DFT results

formula  space group  system  theory  remark  result
elemental silicon  -  pair made of oxygen at an interstitial site and a substitutional aluminum atom (O_i–Al_Si), global-minimum configuration found for each charge state  HSE06 hybrid DFT  -  lowest eigenvalue of the elastic dipole tensor in charge state +1, with the Fermi level at the VBM (positive for lattice expansion) -9.3 eV; intermediate principal value of the force dipole tensor (elastic dipole, positive for dilation of the crystal) in the +1 charge state, E_F at the valence band top 11.3 eV; P_max(q = +1, E_F = E_VBM), largest eigenvalue of the elastic dipole tensor (positive = expansion) 13.8 eV
4H-carborundum  P6_3mc, hexagonal  pair made of a nitrogen-on-carbon substitution and a boron-on-carbon substitution (N_C–B_C), global-minimum configuration found for each charge state  DD-r2SCAN  not checked against measurements  lowest eigenvalue of the elastic dipole tensor in charge state 0 (positive for lattice expansion) 2.6 eV; P_2 (q = 0), elastic dipole tensor eigenvalue with P_1 ≤ P_2 ≤ P_3 (positive for expansion) 3.2 eV; maximum eigenvalue of the elastic dipole tensor P_ij for q = 0 (positive = expansive) 3.7 eV
monoclinic hafnium dioxide  -  zirconium-on-hafnium substitution (Zr_Hf), global-minimum configuration found for each charge state  r2SCAN meta-GGA  the supercell may bias an open shell's anisotropy; not checked against measurements  lowest eigenvalue of the elastic dipole tensor in charge state -1, with the Fermi level at the VBM (positive for lattice expansion) 1.3 eV; intermediate principal value of the force dipole tensor (elastic dipole, positive for dilation of the crystal) in the -1 charge state, E_F at the valence band top 2.0 eV; P_max(q = -1, E_F = E_VBM), largest eigenvalue of the elastic dipole tensor (positive = expansion) 8.0 eV
aluminium nitride  -  pair made of hydrogen at an interstitial site and a boron-on-aluminum substitution (H_i–B_Al), global-minimum configuration found for each charge state  DD-r2SCAN  not checked against measurements  lowest eigenvalue of the elastic dipole tensor in charge state -1, with the Fermi level at the VBM (positive for lattice expansion) -10.4 eV; intermediate principal value of the force dipole tensor (elastic dipole, positive for dilation of the crystal) in the -1 charge state, E_F at the valence band top -3.2 eV; P_max(q = -1, E_F = E_VBM), largest eigenvalue of the elastic dipole tensor (positive = expansion) 8.3 eV
gallium mononitride  -  missing nitrogen atom (V_N), global-minimum configuration found for each charge state  DD-r2SCAN  not checked against measurements  lowest eigenvalue of the elastic dipole tensor in charge state 0 (positive for lattice expansion) -6.6 eV; P_2 (q = 0), elastic dipole tensor eigenvalue with P_1 ≤ P_2 ≤ P_3 (positive for expansion) -4.3 eV; maximum eigenvalue of the elastic dipole tensor P_ij for q = 0 (positive = expansive) 4.3 eV